First-principles data

Ag at the Rh position in cubic Fe1 In1 Rh2 (#225) (substituted fraction x = 1/16) was studied in r2SCAN meta-GGA, where its lattice constant a equals 6.226 Å, its mean distance from the doped site to its 8 nearest neighbours equals 2.732 Å and its change in volume per atom equals 0.951 %.

Within r2SCAN meta-GGA, P substituting for S (8-fold site) in Rb6HgS4 (P63mc) (1 in 16) is found to have a lattice constant a of 10.42 Å, a lattice constant c of 8.011 Å, a mean distance from the doped site to its nearest neighbour of 2.508 Å and a change in volume per atom of 0.669 %.